Computed values

yttrium gallium aluminum nitride (YGaAl$_{6}$N$_{8}$) (space group No. 111), neutral N-site vacancy (V$_{N}$) (next to 3 Al and 1 Ga), 32-atom supercell, elemental reference states; PBEsol; ΔE$_{f}$: 4.90 eV
Ga2 Mg3 N8 Si3 (space group No. 81), neutral Mg on the Ga site (Mg$_{Ga}$) (site 2 of 2), 32-atom supercell, elemental reference states; HSE06 (remark: doubtful: it includes the strain energy of another functional's geometry); ΔE$_{f}$: 1.03 eV
Ca1 F6 Si1 (space group No. 225), neutral Si-site vacancy (V$_{Si}$), 32-atom supercell, elemental reference states; HSE06 (remark: doubtful: it includes the strain energy of another functional's geometry); ΔE$_{f}$: 22.95 eV
EuGe2-type BaSi$_{2}$, neutral K in an interstitial position (K$_{i}$), Si-rich limit, 54-atom supercell; AM05 (remark: doubtful: it includes the strain energy of another functional's geometry); ΔE$_{f}$: 2.79 eV
C7 Ge1 Si8 (space group No. 38), neutral C-site vacancy (V$_{C}$) (site 2 of 4), 32-atom supercell, elemental reference states; PBEsol; ΔE$_{f}$: 3.84 eV
intermetallic Ca$_{5}$Mg$_{4}$Al (space group No. 123), neutral Ca on the Al site (Ca$_{Al}$), 40-atom supercell, elemental reference states; LDA (remark: doubtful: it includes the strain energy of another functional's geometry); ΔE$_{f}$: 0.44 eV
ordered In$_{0.2}$Al$_{0.8}$P$_{0.8}$Sb$_{0.2}$ (space group No. 160), neutral P-site vacancy (V$_{P}$) (site 4 of 4), 40-atom supercell, elemental reference states; r²SCAN (remark: doubtful); ΔE$_{f}$: 4.01 eV
intermetallic Co$_{5}$Pt$_{6}$Ni (space group No. 71), neutral Pt-site vacancy (V$_{Pt}$) (next to 6 Co, 2 Ni and 4 Pt), 36-atom supercell, elemental reference states; r²SCAN; ΔE$_{f}$: 2.07 eV
potassium lead hafnium selenide (K$_{2}$PbHfSe$_{4}$) (space group No. 10), neutral Se interstitial (Se$_{i}$), 32-atom supercell, elemental reference states; r2SCAN+rVV10; ΔE$_{f}$: 0.83 eV
barium gadolinium oxide (BaGd$_{2}$O$_{4}$) (space group No. 227), neutral Ba-site vacancy (V$_{Ba}$), 28-atom supercell, elemental reference states; HSE06 (remark: doubtful: it includes the strain energy of another functional's geometry); ΔE$_{f}$: 9.38 eV
As1 Sc1 Se1 Y1 (space group No. 160), neutral Se-site vacancy (V$_{Se}$), 52-atom supercell, elemental reference states; mBEEF (remark: doubtful: it includes the strain energy of another functional's geometry); ΔE$_{f}$: 4.45 eV
intermetallic NbCu$_{2}$ (space group No. 194), neutral Cu-site vacancy (V$_{Cu}$) (site 2 of 2), Cu-rich limit, 36-atom supercell; r²SCAN; ΔE$_{f}$: 1.79 eV
scandium selenide (Sc$_{2}$Se$_{3}$) (space group No. 15), neutral Se interstitial (Se$_{i}$), Se-rich limit, 30-atom supercell; LDA (remark: doubtful: it includes the strain energy of another functional's geometry); ΔE$_{f}$: 0.74 eV
lithium thallium iodide (Li$_{2}$TlI$_{3}$) (space group No. 115), neutral I-site vacancy (V$_{I}$) (4-fold site), 48-atom supercell, elemental reference states; SevenNet-0 (machine-learned potential); ΔE$_{f}$: 2.13 eV
intermetallic Ca$_{3}$LaZn$_{8}$ (space group No. 143), neutral Ca-site vacancy (V$_{Ca}$) (next to 1 Ca, 3 La and 12 Zn), 36-atom supercell, elemental reference states; HSE06 (remark: doubtful: it includes the strain energy of another functional's geometry); ΔE$_{f}$: 0.88 eV
tantalum bismuth oxide (TaBi$_{6}$O$_{12}$) (space group No. 148), neutral He in an interstitial position (He$_{i}$), 38-atom supercell, elemental reference states; PBEsol (remark: doubtful: the cells may differ in a second way, such as a distortion that only some of them made, so their differences needn't come from the stated change); ΔE$_{f}$: 0.45 eV
InSb5Se4Te5, neutral Sb-on-Se antisite (site 1 of 4) in a sheet, 30-atom cell, from the pure elements; optB88-vdW (remark: doubtful: it includes the strain energy of another functional's geometry); ΔE$_{f}$: 0.98 eV
barium niobium arsenide (BaNbAs) (space group No. 129), neutral O in an interstitial position (O$_{i}$), 24-atom supercell, elemental reference states; MACE-MPA-0 (machine-learned potential); ΔE$_{f}$: -3.94 eV
VMnIrNi (space group Pmmm), neutral Mn-on-Ir antisite, 32-atom cell, from the pure elements; N12 (remark: doubtful: it includes the strain energy of another functional's geometry); ΔE$_{f}$: 1.33 eV
MgCu9In2 (space group C2/m), neutral B interstitial, 36-atom cell, from the pure elements; WC (remark: doubtful: it includes the strain energy of another functional's geometry); ΔE$_{f}$: 1.46 eV
Fe15Pd (space group Pm-3m), neutral Pd-on-Fe antisite (site 1 of 4), 32-atom cell, Fe-rich; LDA; ΔE$_{f}$: 0.38 eV
EuMg2Sb2 (space group P-3m1), neutral Kr interstitial, 30-atom cell, from the pure elements; HSE06 (remark: doubtful: it includes the strain energy of another functional's geometry); ΔE$_{f}$: 3.55 eV
C1 Hf4 N3 (space group No. 123), neutral N-site vacancy (V$_{N}$) (site 1 of 2), 32-atom supercell, elemental reference states; HSE06 (remark: doubtful: it includes the strain energy of another functional's geometry); ΔE$_{f}$: 3.36 eV
TlHgInCl6 (space group P312), neutral Cl vacancy, 27-atom cell, from the pure elements; AM05 (remark: doubtful: it includes the strain energy of another functional's geometry); ΔE$_{f}$: 2.86 eV
La5 O1 Si3 (space group No. 69), neutral La-site vacancy (V$_{La}$) (17-fold site), 36-atom supercell, elemental reference states; PBEsol; ΔE$_{f}$: 2.30 eV
intermetallic ScHf$_{2}$Ir$_{9}$ (space group No. 123), neutral Ir-site vacancy (V$_{Ir}$) (site 1 of 4), 24-atom supercell, elemental reference states; LDA (remark: doubtful: it includes the strain energy of another functional's geometry); ΔE$_{f}$: 3.23 eV
Mg2IrAl3 (space group R-3m), neutral Ir vacancy, 24-atom cell, from the pure elements; rev-vdW-DF2 (remark: doubtful: it includes the strain energy of another functional's geometry); ΔE$_{f}$: 2.05 eV
AgCu6In (space group P-6m2), neutral H interstitial, 24-atom cell, from the pure elements; HSE06 (remark: doubtful: it includes the strain energy of another functional's geometry); ΔE$_{f}$: 0.38 eV
NiPS (space group Pca21), neutral S-on-P antisite, 24-atom cell, from the pure elements; optB88-vdW (remark: doubtful: it includes the strain energy of another functional's geometry); ΔE$_{f}$: 0.03 eV
Cr2S3Se (space group P3m1), neutral Se-on-Cr antisite (next to 3 S and 3 Se), 24-atom cell, from the pure elements; rVV10 (remark: doubtful); ΔE$_{f}$: 4.94 eV
ordered Sc$_{0.25}$In$_{0.375}$Ga$_{0.375}$N (space group No. 8), neutral Ga-site vacancy (V$_{Ga}$) (site 3 of 3), 32-atom supercell, elemental reference states; HSE06 (remark: doubtful: the cell, or its vacuum, may be too small for this result); ΔE$_{f}$: 6.68 eV
intermetallic Ca$_{2}$Rh$_{3}$NiGa$_{4}$ (space group No. 115), neutral Rh on the Ga site (Rh$_{Ga}$) (site 3 of 3), 30-atom supercell, elemental reference states; r2SCAN+SOC (remark: doubtful: it includes the strain energy of another functional's geometry); ΔE$_{f}$: 1.90 eV